Compound	Space group	Functional	Calculated band gap [eV]	experiment
CsLiMgS2	I-4m2, No. 119	HSE06	4.35	-
MgHgS2	Pmn2_1, No. 31	r2SCAN+rVV10	1.29	-
B3 BeS	-	HSE06	4.08	band gap = 5.5 eV
Zn4O3S	I-42m, No. 121	HSE06	2.35	-